Computed values

ωB97M-V/SMD//B3LYP-D4 run on breaking of the Ge-Si bond in a cluster model of SiGe, GeH(SiH3)(OH)-SiH3, on reaction with NH2O⁻ in the aqueous phase, 1 M etchant, +3 explicit H2O, direct reaction, no adduct formed (remark: this method missed its lab check; no saddle was found, so a constrained structure stands in for it) finished: electronic energy of the first TS for Ge–Si cleavage with Ge–O formation, relative to separated reactants = 25.7 kJ/mol
RPBE//r2SCAN+rVV10 run on otherwise pristine GaAs(001)-(2×4)β2, reaction C2H5* → H* + C2H4(g) (β-hydride elimination; the group's β H atom goes to a surface Ga atom that is bonded to its site) at the two atoms of one dimer (As-C2H5 and bare As), for a top dimer in a 2.55 nm² periodic cell (remark: not checked against measurements; the saddle covers only part of the step) finished: barrier of the reverse reaction, largest rise from a local minimum to a saddle point = 0.59 eV
r2SCAN+rVV10//rev-vdW-DF2 run on dissociation of adsorbed MoF5 into adsorbed MoF4 and F on the Cl-covered, Si-terminated Mo3Si(110) surface (7.4 Cl nm⁻²), 1.35 nm² of surface per periodic cell (remark: the same calculation in rev-vdW-DF2 missed its lab check on clean surfaces' barriers; the saddle has no imaginary mode on a rigid slab; the layer rearranges into a higher form than its reference, and a lower one may exist) finished: transition-state destabilisation relative to the clean surface, both energies referenced to the gas (positive = less stable) = 1.99 eV
TASK on r2SCAN geometries run on aluminum-doped InAs (F-43m) with a dopant concentration of 2.8×10²⁰ atoms/cm³ (1.56% of the indium replaced), neutral dopants in a periodic supercell, lattice constants fixed at the undoped r2SCAN+rVV10 values, without SOC (remark: not checked against measurements) finished: conduction band velocity normalized to the undoped band's at the level one electron per dopant would reach (corrected for the dopant array's band folding) = 0.99, Bloch spectral weight of the unfolded CB where EF would lie if each dopant donated one electron = 99 %, contribution of aluminum orbitals to the conduction band at the hypothetical Fermi surface for one electron per dopant = 0.5 %, pre-doping CB weight on the replaced atom at EF for 1 e⁻ per dopant = 0.9 %
r²SCAN run on amorphous Ga-Zn oxide (Ga:Zn = 5:1), Ga atom (bonded to 4 O; 3.99 Å from the defect) at an O vacancy holding one H (charge -1; as H on metal; the missing O was bonded to 2 Ga and 1 Zn; nearest metals Ga at 1.6 Å, Ga at 1.6 Å, Zn at 2.3 Å, Ga at 2.9 Å and Ga at 3.1 Å) (remark: not checked against measurements; a learned potential made the glass; metals trap two of the electrons; without the cell's charged background, about 0.2 eV higher per unit of positive charge; with the core hole its sign may differ) finished: Ga 1s binding energy shift in the initial-state approximation, relative to the Ga mean in the pristine film = 0.22 eV, ΔEB(Ga 1s, initial state) with respect to the same site in the defect-free cell = 0.09 eV
r2SCAN+rVV10 run on a-SrTiO3, reaction Ti-O + H2 → Ti-H + H-O of one molecule with one Ti-O bond, averaged over 3 representative bonds (remark: this method missed its lab check on reaction energies; a learned potential made the glass; the search is unsure in glasses with a metal; reducing the cations instead may be far more favourable; at some sites the attacked bond doesn't fully break) finished: energy of the product minus that of the free molecule plus the empty glass = 1.10 eV
r2SCAN molecular dynamics run on amorphous SiO2 covered with Si-CH3 at 4.1 per 100 Å², one impact of a neutral 25 eV Ar atom, along the surface normal, aiming point 0.1 Å from the uppermost Si atom, trajectory missing H 1.7 Å above the top by 1.28 Å and C 0.8 Å above the top by 1.40 Å, 0 K slab, depth d > 0 below the host's highest atom, d < 0 above it (remark: the total energy wasn't well conserved; one trajectory, not a mean; a learned potential made the glass) finished: slab KE at t = 535.2 fs = 5.46 eV
r2SCAN on HSE06 geometries run on 3C-silicon carbide (space group F-43m), Fe_{Si}, 3C polytype, charge +1, spin 1/2, about D2d symmetry, nucleus: Si with 4 C at 1.88 to 1.89 Å, 4.36 Å from the atom with the most spin, mean of 2 alike (remark: the ground state is unsure; may be spin-contaminated) finished: Voronoi atomic spin population ρ = 0.000 electrons
optB86b-vdW on r2SCAN geometries run on cubic purple plague (space group Fm-3m), Ca diffusing by the vacancy mechanism, occupying the Al lattice site, associated with a missing Al atom (remark: the same calculation in r2SCAN missed its lab check; may not be converged with the cell's size) finished: extrinsic diffusion activation energy (fixed vacancy concentration) = 0.45 eV
r2SCAN+rVV10 run on pyridine adsorbed on Ge(100)-(2×1), with one SH and one H on each dimer, and every SH on the same side of the row, coverage 0.78 per nm², reacted: C5H6N (with H from the surface, unbound) (remark: not checked against measurements; other products may be lower) finished: adsorption energy of the reacted state relative to the gas-phase molecule (negative if exothermic) = -0.74 eV
r²SCAN run on In-Ga-O in the amorphous phase (In:Ga at. ratio 1:2), O atom (bonded to 4 In; 2.41 Å from the defect) at interstitial H (charge -1; as H on metal; nearest metals Ga at 1.8 Å, In at 2.0 Å, In at 2.7 Å, Ga at 3.2 Å and In at 3.4 Å) (remark: not checked against measurements; a learned potential made the glass; usually not the lowest form at this charge; without the cell's charged background, about 0.2 eV higher per unit of positive charge; with the core hole its sign may differ) finished: O 1s binding energy shift in the initial-state approximation, relative to the O mean in the pristine film = -0.36 eV, ΔEB(O 1s, initial state) with respect to the same site in the defect-free cell = -0.29 eV
HSE06 run on substitutional Ga on the As site near the interface of Al2O3 on cation-terminated In0.5Ga0.5As(001), site bound to 2 Ga and 2 In in In0.5Ga0.5As, 7.9 Å from interface 2, where its lower cation-terminated (001) face meets Al2O3 (remark: one site in one model; one charge is only metastable; this method missed its lab check) finished: (+1/0) charge transition level above the VBM of In0.5Ga0.5As = -0.06 eV, EC − Et (+1/0, In0.5Ga0.5As) = 0.58 eV, +1/0 CTL referenced to the VBM of amorphous Al2O3 = 1.83 eV, (+1/0) charge transition level below the CBM of amorphous Al2O3 = 3.61 eV, (-1/-2) charge transition level above the VBM of In0.5Ga0.5As = 0.76 eV, EC − Et (-1/-2, In0.5Ga0.5As) = -0.24 eV
r2SCAN ΔSCF on r2SCAN+rVV10 geometries run on clean amorphous Al2O3, C atom (in C4H12NSi; bonded to 3 H and N; one of 2 alike) of reacted SiMe3(NMe2) (split into C4H12NSi (on Al and O) and CH3 (on Al)), at a coverage of 0.90/nm² (remark: not checked against measurements; one small patch, and a learned potential made the glass; other products may be lower) finished: C 1s core-level shift (CLS) from the C site with 3 H and one N as nearest neighbors in an isolated DMATMS molecule = 0.55 eV, C 1s core-level shift in the initial-state approximation, referenced to C bonded to 3 H and N in gaseous Me3SiNMe2 = 1.46 eV, final-state (relaxation) part of the C 1s binding-energy shift vs C bound to 3 H and one N in gaseous (dimethylamino)trimethylsilane = -0.91 eV
ωB97M-V//ωB97X-D3(BJ) run on gas-phase ion-pair formation e⁻ + NbCl5(NCMe) → NbCl4(NCMe)⁺ + Cl⁻ + e⁻, NCMe: acetonitrile (remark: not checked against measurements) finished: thermochemical threshold Eth(0 K) = 6.33 eV
HSE06 run on ferroelectric lithium tantalate (space group R3c), Pt_{i} (remark: a lower state may be missing; spin-orbit coupling matters here, and is left out; less sure for a partly filled d or f shell; a charge may not be stable; an unsure finite-size correction; the carriers may be the host's own; the host's gap is unsure; the guest may have taken a host atom's site; this method missed its lab check) finished: ε(6+/5+) − Ev = 0.30 eV, Ec − ε(6+/5+) = 5.13 eV
PBEsol ΔSCF on HSE06+D3(BJ) geometries run on amorphous HfO2/monolayer WS2 stack, W atom (bonded to 5 S at 2.37 to 2.40 Å; 2.4 Å from the defect's centre; 3.0 Å into the monolayer WS2 from the other interface) at an S vacancy (charge 0; 1.5 Å into the monolayer WS2 from the interface) in a stack (remark: atoms' shifts narrowly missed their lab check; one small model of the interface) finished: W 4f core-level binding-energy shift relative to the mean line inside the defect-free monolayer WS2 = -0.08 eV, initial-state part of the W 4f shift (relative to the mean line inside the monolayer WS2 without the defect) = 0.00 eV, final-state (screening) part of the W 4f shift (relative to the mean line inside the monolayer WS2 without the defect) = -0.08 eV
HSE06 run on a regular Si-Si bond with added 2 H near the interface of SiO2 on relaxed Si0.5Ge0.5(001), 0.7 Å into the Si0.5Ge0.5 from interface 2 (remark: one site in one model) finished: net spin magnetic moment in charge state 0 = 0.00 μ_B
rev-vdW-DF2 run on the reaction MoCp2Cl2* → Mo(cyclo[CCHCHCHCH])CpCl2* + H* on Mo(110) precovered with 3.4 C2H5 per nm², 1.75 nm² cell (remark: this method missed its lab check on clean surfaces' barriers; any barrier to entering the layer is left out; further bonds break past the saddle) finished: Ea,app (from the gas-phase reactant) = -2.34 eV
rev-vdW-DF2 run on inward diffusion of F at the Ru(10-10) surface, 1.4 F atoms/nm², from its most stable site up to 2.15 Å deep to that 2.15 to 4.3 Å deep (remark: not checked against measurements; a host atom moved far off its site) finished: energy barrier for the entire pathway, neglecting zero-point vibrational energy = 2.43 eV, zero-point energy (ZPE) contribution to the activation barrier = 0.02 eV, frequency factor at 300 °C = 2.5e+12 s⁻¹
DD-PBE0 on HSE06 geometries run on baddeleyite (zirconia), nearest-neighbor Cl_{O}–Ta_{Zr} pair, charge -1, spin 1/2, on the O site with 3 Zr at a mean 2.09 Å, about C1 symmetry, nucleus: Zr with 7 O at 2.07 to 2.30 Å, 3.39 Å from the atom with the most spin (remark: not checked against measurements; this charge is never the stable one) finished: quadrupole interaction constant eQV_zz/h for zirconium-91 = -23.5 MHz
r2SCAN+rVV10 run on initially bare Rh(100), after adsorbing 3.5 F per nm², reaction F(g) → F(surface), 1.15 nm² cell (remark: this method missed its lab check; its electronic state is in doubt) finished: mean ΔE_rxn from zero up to this coverage = -4.01 eV
r2SCAN with semicore states run on Ga-Zn-O in the amorphous phase (Ga:Zn at. ratio 1:1), O atom (bonded to 2 Ga and 1 Zn at 1.83 to 2.02 Å), quenched structure 7, no defects (remark: such values missed their lab check; a learned potential made the glass) finished: ¹⁷O quadrupole coupling constant (C_Q) = 2.65 MHz
r2SCAN molecular dynamics run on initially bare MgO(100), then modified (O replaced by 2 Cl: 0.7 per nm²), recoil ejection of Mg from the surface, kick along the outward normal to the Mg atom, which has 4 Mg-O and 1 Mg-Cl bonds to the surface and lies 2.45 Å below the highest atom, 1.41 nm² cell at 0 K (remark: not checked against measurements; it passes close to another atom) finished: threshold energy for recoil ejection = 12.2 eV, recoil threshold energy normalised by the frozen-atom removal energy = 1.17
PBEsol on r2SCAN+rVV10 geometries run on RhAl(110)/Pca2_1-ZrO2(001)/RhAl(110) heterostructure under short-circuit boundary conditions, 8 cation planes thick, CsCl-type RhAl strained to fit the film, abrupt single-domain model, polarization counted from cubic fluorite, polarized from bottom to top, with one O moved from the film's outermost layer into the electrode at the top interface, one per 80 Å², neutral cell (remark: the same calculation in r2SCAN+rVV10 missed its lab check; an electrode reconstructed; the defect may be spread over several sites; includes a slide or shear of the stack) finished: energy to transfer that O atom into the electrode = 2.56 eV
LAK on r2SCAN geometries run on ZnO (P63mc) at a doping level of 2.6×10²¹ cm⁻³ (6.25% substitution of Zn by Mo), neutral dopants repeated periodically, r2SCAN lattice constants of the undoped host, site symmetry m (Cs), SOC neglected (remark: not checked against measurements; another form is close in energy, and other methods may prefer it) finished: change in energy on doping of the lowest component of the split majority-spin conduction band edge = -0.374 eV, majority-spin spectral weight of the lowest CBM sublevel = 12 %, change in energy on doping of the second-lowest component of the split majority-spin conduction band edge = -0.111 eV, spectral weight of the second-lowest level into which the conduction band edge splits, majority spin = 75 %
r2SCAN+rVV10//rev-vdW-DF2 run on conversion of adsorbed PtF6 and adsorbed zinc into adsorbed PtF5 and adsorbed ZnF on Pt(111) (remark: this method puts whole depositions too far uphill) finished: reaction energy for separately adsorbed reactants and products = -1.53 eV
r²SCAN run on a C dangling bond (backed by three Si, a C adatom over a second-layer C) near the interface of nitrided SiO2 on the polar faces of 4H-SiC, 0.5 Å into the amorphous SiO2 from interface 1, the Si face, (0001), of 4H-SiC against nitrided SiO2, total charge +1, reaction: C-H → bare C + H in a nearby bond (remark: one path at one site in one model; the bonds that change differ from those named; an end point may not be fully relaxed; the path dips below its end; the same calculation in HSE06 missed its lab check) finished: reaction energy ΔEr (EFS − EIS) = 2.09 eV
HSE06 run on Al-site Hf near the a-HfO2/a-Al2O3 interface, z = 0.4 Å into a-Al2O3 (z = 0 at interface 1), bonding neighbors: 5 O (remark: one site in one model; not converged with the cell's size; this method missed its lab check) finished: energy of the vertical 0 → -1 charge transition level measured from the valence band edge of amorphous HfO2 = 5.45 eV, Franck-Condon relaxation energy in charge state -1 after the vertical transition from 0 = 0.95 eV, energy of the vertical -1 → 0 charge transition level measured from the valence band edge of amorphous HfO2 = 3.55 eV, Franck-Condon relaxation energy in charge state 0 after the vertical transition from -1 = 0.96 eV, ΔQ (0/-1) = 3.4 amu^½ Å
LAK on r2SCAN geometries run on amorphous In-Ga-Zn oxide (In:Ga:Zn = 4:1:1), Ga atom (bonded to 4 O at 1.82 to 1.89 Å) (the higher in coupling of 2 such), defect-free, quenched sample 7 (remark: such values missed their lab check; a learned potential made the glass) finished: C_Q (e²qQ/h) of ⁷¹Ga = 13.1 MHz
HSE06 run on β-Ga2O3 (space group C2/m), Zn on Ga's site next to interstitial Li, charge +1, spin 1/2, on the Ga site with 4 O at a mean 1.84 Å, about C1 symmetry, nucleus: Ga with 4 O at 1.82 to 1.88 Å, 3.12 Å from the atom with the most spin (remark: the isotropic part lacks core polarization) finished: ⁶⁹Ga A-tensor eigenvalue of least magnitude = -32.0 MHz, ⁶⁹Ga A-tensor eigenvalue of intermediate magnitude = -33.7 MHz, ⁶⁹Ga principal hyperfine coupling constant (largest in magnitude) = -34.5 MHz
r²SCAN run on Ni at the coincidence-site interface formed by Ru(0001) and WC-structure TaN(0001) with Ta termination, on the highest-compression Ru site, 1 solute per 1.01 nm², 16:13 surface-cell ratio, 13.9° in-plane rotation, TaN under 2.2% and 2.2% strain (remark: not checked against measurements; an idealized interface, with no sites tried inside the TaN) finished: solute binding energy relative to a substitutional site in bulk Ru, negative if bound = -0.20 eV
TASK on r2SCAN geometries run on cubic SrTiO3 (Pm-3m) containing 2.1×10²¹ cm⁻³ substitutional H on O sites (4.17% site fraction), neutral dopants arranged periodically, fixed undoped r2SCAN cell, without spin-orbit interaction (remark: the same calculation in HSE06 missed its lab check) finished: Fermi energy EF above the valence-band maximum (VBM) = 3.181 eV, optical m* for n-type carriers = 1.01 m₀, bare free-carrier plasmon energy = 1.69 eV